{"formula": "cubic zinc-blende ZnO with Zr substituted on 4.17% of the cation sites and 4.17% of the cation sites left vacant for charge compensation", "case": "no applied stress, one SQS realization with cell contents Zn44Zr2O48", "xc": "r2SCAN+rVV10", "mean Bader net atomic charge on zirconium [e]": 2.58, "mean Bader net atomic charge on zinc [e]": 1.28, "mean Bader net atomic charge on oxygen [e]": -1.28}